DFT results

formula  system  method  remark  result
CH₃-terminated Si(111) (one CH₃ per top-layer Si)  etch step (*Si)3Si(CH3) + HF(g) + H2O(g) → (*Si)2SiF(CH3) + *SiH + H2O(g) (HF breaking the Si-Si back bond, with H2O as the proton's relay), 1.15 nm² surface cell  transition-state theory on HSE06-D3(BJ)//r2SCAN+rVV10  r2SCAN+rVV10 missed its lab check on barriers  log10 of the rate constant in s⁻¹ for reaction from the adsorbed state at 25 °C -45.4; log10 of the rate constant in s⁻¹ for reaction from the adsorbed state at 250 °C -21.9; log10 of the rate constant in s⁻¹ for reaction from the adsorbed state at 600 °C -9.4
hydrogen-terminated Si(001)-2×1 surface  reaction Si3H8(g) + H* → Si2H5* + SiH4(g) (exchange with a surface group; the molecule's Si atom gives one of its own H atoms to the leaving group, and takes the surface's) at a surface Ge atom next to Si, 2.36 nm² surface cell  transition-state theory on rev-vdW-DF2//r2SCAN+rVV10  not checked against measurements  log10 of the rate constant in s⁻¹ from the adsorbed state at 800 °C 5.2; log10 of the rate constant in s⁻¹ from the adsorbed state at 1000 °C 6.4
amorphous SiO2 with 4.1 OH per nm²  etch step (*O)SiF3 + HF(g) + HF(g) → *OH + HF(g) + SiF4(g) (HF breaking the last Si-O back bond, with a second HF as the proton's relay; once the site has reacted with 2 HF), at a site where one Si atom starts bonded to F at 1.57, F at 1.57, F at 1.57, O at 1.59 Å, 1.45 nm² cell  transition-state theory on r2SCAN+rVV10  this method missed its lab check on barriers; a higher saddle may lie on the way; a lower path may exist; one patch of a glass that a learned potential made; one site of one small amorphous model; the surface is metastable, as it has a lower form  log10 of the rate constant (s⁻¹) from the adsorbed state at 25 °C -8.3; log10 of the rate constant (s⁻¹) from the adsorbed state at 250 °C 0.2; log10 of the rate constant (s⁻¹) from the adsorbed state at 600 °C 4.7